Calculated properties

Formula & Symmetry & Case & Method & Result \\
\hline
Mg3B2CrO8 & Pc, No. 7 & - & PBE+U & lattice constant a 3.090 Å; lattice constant b 9.450 Å; lattice constant c 9.352 Å; β of the conventional cell 90.50 ° \\
TlAlPAs & R3m, No. 160 & - & GW (G₀W₀@PBE) & calculated smallest direct gap 0.659 eV \\
TaN & P6_3/mmc, No. 194 & (0001) in-plane biaxial strain of -1.5% & optB88-vdW & density of states within about 0.2 eV of the Fermi level 0.231 states/eV per atom; mean Fermi velocity 5.116 10⁵ m/s; energy relative to the unstrained cell 11.30 meV/atom; mean in-plane stress, positive in tension -11.97 GPa \\
NbW2VSi5 & Cm, No. 8 & - & r2SCAN meta-GGA & density of states within about 0.2 eV of the Fermi level 0.272 states/eV per atom \\